Simulation summary

r2SCAN meta-GGA run on a-InGaZnO₄:O_i, charge 0, as a peroxide ion, with O bonded to In at 2.15 Å, Ga at 2.20 Å, In at 2.30 Å, and O bonded to Ga at 1.95 Å, Zn at 2.13 Å (remark: a learned potential made the glass) finished: length of the O-O bond = 1.472 Å, highest harmonic frequency from a partial Hessian of the defect atoms only = 899 cm-1, mean QTAIM charge of those O atoms = -0.72 e